[PBE] RhCuAl2 (Pmm2), neutral Rh vacancy (site 3 of 3), 24-site supercell, all Δμ = 0 relative to the elemental phases (remark: doubtful: it includes the strain energy of another functional's geometry): E_f = 1.64 eV
[SevenNet-l3i5 (machine-learned potential)] GaInN2 (P3m1), neutral N interstitial, 36-atom cell, from the pure elements: E_f = 2.10 eV